Crystal, Functional, Remark, Result
gas-phase conversion of BCl3 to BCl2SiCl3 via silylation by Si2Cl6 with release of SiCl4, PBE0-D3(BJ)//ωB97X-D3(BJ), not checked against measurements, molar reaction enthalpy ΔrH at T = 298 K 3.8 kJ mol⁻¹
gas-phase reaction cyclo[C(CH(CH3)2)CH2CH2CH(CH3)CH2CH] → cyclo[C(CHCH3)CH2CH2CH(CH3)CH2CH] + CH3, PBE0-D3(BJ), -, enthalpy change for the reaction at 298 K 296.6 kJ mol⁻¹; entropy of reaction at 298 K and 1 bar 179 J/(mol K)